First-principles data

Crystal, Case, Method, Remark, Result
polar orthorhombic (Pca21) HfO2 with Yb on 6.25% of the cation sites and compensating vacancies on 1.56% of the O sites, "stress-free, one quasi-random Hf30Yb2O63 cell", r²SCAN+rVV10, -, average Born effective charge of Yb 3.86 e; average Born effective charge of Hf 5.17 e; average Born effective charge of O -2.58 e
polar orthorhombic (Pca21) Hf0.5Zr0.5O2 with Yb on 12.5% of the cation sites and compensating vacancies on 3.12% of the O sites, "stress-free, one quasi-random Hf14Zr14Yb4O62 cell", r²SCAN+rVV10, -, average Born effective charge of Yb 3.88 e; average Born effective charge of Hf 5.16 e; average Born effective charge of Zr 5.28 e; average Born effective charge of O -2.61 e
tetragonal P42/nmc HfO2 with Yb substituting 18.8% of the cation sites and charge-compensating vacancies on 4.69% of the O sites, "stress-free, one quasi-random Hf26Yb6O61 cell", r²SCAN+rVV10, "the tetragonal cell is distorted, and is tetragonal only on average; nearer to cubic than to tetragonal", average Born effective charge of Yb 3.88 e; average Born effective charge of Hf 5.19 e; average Born effective charge of O -2.59 e
tetragonal (P42/nmc) Hf0.5Zr0.5O2 with Yb on 6.25% of the cation sites and compensating vacancies on 1.56% of the O sites, "stress-free, one quasi-random Hf15Zr15Yb2O63 cell", r²SCAN+rVV10, -, average Born effective charge of Yb 3.94 e; average Born effective charge of Hf 5.28 e; average Born effective charge of Zr 5.39 e; average Born effective charge of O -2.67 e